(303̄1)[12̄10] symmetric tilt grain boundary in hcp Hf | r2SCAN meta-GGA | largest cavity radius, center to nearest nucleus 2.44 Å
the Σ3 (110) twist grain boundary in fcc Au | r2SCAN meta-GGA | largest cavity radius, center to nearest nucleus 2.22 Å